DFT results

We ran DFT-HSE06 on a substitutional hafnium impurity at the aluminum site neighboring an aluminum vacancy in AlN (charge 0, spin 1, about Cs symmetry, nucleus: Al with 4 N at 1.87 to 1.89 Å, 1.89 Å from the atom with the most spin, mean of 2 alike) (remark: the isotropic part lacks core polarization) and found that its ²⁷Al isotropic hyperfine coupling constant is -12.8 MHz and its b(²⁷Al) = (A∥ − A_iso)/2 is 0.66 MHz.

We ran PBEsol on HSE06 geometries on a substitutional gallium impurity at the aluminum site neighboring interstitial copper in α-Al2O3 (R-3c, #167) (charge 0, spin 1/2, about C3 symmetry, nucleus: Al with 6 O at 1.85 to 2.00 Å, 2.79 Å from the atom with the most spin, mean of 3 alike) (remark: this charge is never the stable one; the isotropic part lacks core polarization) and found that its ²⁷Al isotropic hyperfine coupling constant is 0.05 MHz and its b(²⁷Al) = (A∥ − A_iso)/2 is 0.42 MHz.